Simulation summary

Br-terminated Si(100)-(2×1) (one Br per dimer atom), one impact of a neutral 75 eV Ar atom, incidence 0° from the normal, target 0.1 Å from the outermost atom, Br, straight path 0.10 Å from Br elevated 2.1 Å above the top and 0.70 Å from Si at the top, T_slab = 0 K by RPBE on r2SCAN geometries (remark: not checked against measurements; the slab is thin for this impact; not converged with the k-mesh; one trajectory, not a mean) => lasting energy change (of the relaxed slab and whatever left it, at rest, over the untouched slab and the free projectile) 15.34 eV